[GGA-PBE] Sc₂Ru₂AsP (space group P6̄): theoretical E_gap = 0.00 eV
[vdW-DF-cx] NaCa₂LaTi₄O₁₂ (space group P4̄2m): theoretical E_gap = 1.84 eV